First-principles data

Q: What does DFT (r2SCAN) give for La2Pd6P3 (lanthanum palladium phosphide) (P-62m) (remark: metallic, and in good metals electrons carry most of the heat)?
A: The bulk over shear modulus is 2.66, the longitudinal sound speed is 4.81 km/s, the transverse sound speed is 2.41 km/s, the mean sound speed is 2.70 km/s, the Debye temperature is 306 K and the minimum lattice thermal conductivity is 0.78 W/(m K).

Q: What does DFT (r2SCAN) give for LaYCo2Si4 (Pm) (remark: metallic, and in good metals electrons carry most of the heat)?
A: The bulk over shear modulus is 1.69, the longitudinal sound speed is 6.27 km/s, the transverse sound speed is 3.61 km/s, the mean sound speed is 4.00 km/s, the Debye temperature is 463 K and the minimum lattice thermal conductivity is 1.1 W/(m K).

Q: What does DFT (r2SCAN) give for CaIrVO6 (C2/c)?
A: The bulk over shear modulus is 2.33, the longitudinal sound speed is 5.66 km/s, the transverse sound speed is 2.96 km/s, the mean sound speed is 3.31 km/s, the Debye temperature is 426 K and the minimum lattice thermal conductivity is 1.2 W/(m K).

Task: estimate the DFT (r2SCAN) result for Hf4InN (hafnium indium nitride) (P2/m) (remark: metallic, and in good metals electrons carry most of the heat).
Answer: bulk over shear modulus 2.13, longitudinal sound speed 4.23 km/s, transverse sound speed 2.28 km/s, mean sound speed 2.54 km/s, Debye temperature 285 K and minimum lattice thermal conductivity 0.69 W/(m K)